Calculated properties

r2SCAN+rVV10 gives triclinic C₁₀H₈CoN₂O₆V₂ [#2] a stiffness matrix element C44 of 9.8 GPa, a stiffness matrix element C55 of 31.4 GPa, a stiffness matrix element C66 of 6.7 GPa, a stiffness matrix element C14 of 0.7 GPa, a stiffness matrix element C15 of -16.1 GPa and a stiffness matrix element C16 of -6.2 GPa.
r2SCAN meta-GGA gives tetragonal CrGa₂Mo₅ [#115] a minimum molybdenum–chromium bond distance d_min of 2.43 Å, a shortest Mo–Mo bond length of 2.45 Å and a minimum molybdenum–gallium bond distance d_min of 2.70 Å.
r2SCAN meta-GGA predicts that rhombohedral Lu₂O₃ [#167] has a mean Bader atomic volume of lutetium of 12.2 Å³ and a mean Bader atomic volume of oxygen of 14.6 Å³.
r2SCAN meta-GGA predicts that tetragonal LaPt₂Si₂ [#129] has a La 5d PDOS per atom integrated over occupied states of 2.3, a La 5d-band center vs. EF (occupied states) of -2.99 eV, a La 4f PDOS per atom integrated over occupied states of 0.2, a La 4f-band center vs. EF (occupied states) of -2.40 eV, a Pt 5d PDOS per atom integrated over occupied states of 8.9 and a Pt 5d-band center vs. EF (occupied states) of -4.25 eV.
r2SCAN meta-GGA predicts that rhombohedral O₁₂SbSc₆ [#148] has a heat of formation of -3.30 eV/atom.
r2SCAN meta-GGA predicts that Cu2MnSnSeS3 [Cm] has a Bader partial charge averaged over Cu sites of 0.51 e, a Bader partial charge averaged over Mn sites of 1.18 e, a Bader partial charge averaged over Sn sites of 1.44 e, a Bader partial charge averaged over Se sites of -0.79 e and a Bader partial charge averaged over S sites of -0.95 e.
r2SCAN meta-GGA predicts that monoclinic CeK₂O₃ [#12] has a minimum cerium–oxygen bond distance d_min of 2.28 Å and a minimum potassium–oxygen bond distance d_min of 2.61 Å.
r2SCAN+rVV10 predicts that orthorhombic Ba₃OSn [#74] has an electric field gradient Vzz at Sn of -0.12 ×10²¹ V/m², an electric field gradient asymmetry η at the tin nucleus of 0.76 and an electric field gradient Vzz at O of -0.02 ×10²¹ V/m².
HSE06 hybrid DFT gives C12H24MgO2 [P-1] a calculated energy gap of 4.67 eV.
r2SCAN meta-GGA gives monoclinic CuGaLa₃ [#11] a Ga 4s PDOS per atom integrated over occupied states of 1.2, a Ga 4s-band center vs. EF (occupied states) of -6.05 eV, a Ga 4p PDOS per atom integrated over occupied states of 2.1 and a Ga 4p-band center vs. EF (occupied states) of -1.49 eV.
r2SCAN meta-GGA predicts that tetragonal F₄LiTl [#88] has a Tl 6s PDOS per atom integrated over occupied states of 0.6, a DOS-weighted average of E − E_VBM over occupied Tl 6s states of -4.26 eV, a Tl 6p PDOS per atom integrated over occupied states of 0.5, a DOS-weighted average of E − E_VBM over occupied Tl 6p states of -2.26 eV, a F 2p PDOS per atom integrated over occupied states of 5.6 and a DOS-weighted average of E − E_VBM over occupied F 2p states of -1.15 eV.
r2SCAN meta-GGA predicts that orthorhombic CoLa₂Ru₂ [#71] has a plasma energy ħω_p of 3.77 eV, a root-mean-square Fermi velocity of 3.92 ×10⁵ m/s, a product of electrical resistivity ρ and carrier mean free path λ of 14.9 ×10⁻¹⁶ Ω m², a minimum plasma frequency of 3.37 eV, a maximum Drude plasma frequency of 4.22 eV and a best-axis ρλ of 11.8 ×10⁻¹⁶ Ω m².
r2SCAN+rVV10 shifted to the HSE06 gap gives MgBrCl [P21/m] a refractive index nc at 589 nm of 1.79, a n (E ∥ a, λ = 589 nm) of 1.81 and an index of refraction along b at a wavelength of 589 nm of 1.81.
r2SCAN meta-GGA predicts that monoclinic Ag₄P₂S₇ [#15] has a me* of 0.89 m0.
r2SCAN meta-GGA predicts that LaSc2Ag2Sn2 [R-3m] has a mean Bader atomic volume of lanthanum of 26.4 Å³, a mean Bader atomic volume of scandium of 12.8 Å³, a mean Bader atomic volume of silver of 24.3 Å³ and a mean Bader atomic volume of tin of 33.8 Å³.
r2SCAN meta-GGA gives rhombohedral C₂Mo₃ [#167] a mean Bader atomic volume of molybdenum of 13.3 Å³ and a mean Bader atomic volume of carbon of 9.3 Å³.